Calculated properties

Formula & Symmetry & Case & Method & Longitudinal elastic constant cl (input to AMSET) [GPa] \\
\hline
As1 Cu1 Se1 Te1 & Pnma & temperature: 600, bands: hse06, carriers: electrons, doping: 19 & strained cells' stresses (r2SCAN+rVV10) & 71 \\
Bi1 Te2 & C2/m & temperature: 600, bands: hse06, carriers: electrons, doping: 19 & strained cells' stresses (r2SCAN+rVV10) & 39 \\
CdTe2 & Pa-3 & temperature: 600, bands: hse06, carriers: holes, doping: 19 & strained cells' stresses (r2SCAN+rVV10) & 70 \\
As4 Th3 & I-43d & temperature: 600, bands: hse06, carriers: electrons, doping: 19 & strained cells' stresses (r2SCAN) & 175 \\
Al1 Au1 Sn1 Te4 & I-4 & temperature: 600, bands: hse06, carriers: holes, doping: 19 & strained cells' stresses (r2SCAN+rVV10) & 57 \\
copper antimony ditelluride & Pnma & temperature: 600, bands: hse06, carriers: electrons, doping: 19 & strained cells' stresses (r2SCAN+rVV10) & 70 \\
SnGe2Te3 & Cm & - & strained cells' stresses (r2SCAN+rVV10) & 71 \\
N3 Rb1 Zr2 & P-3m1 & temperature: 300, bands: hse06, carriers: electrons, doping: 19 & strained cells' stresses (r2SCAN) & 242 \\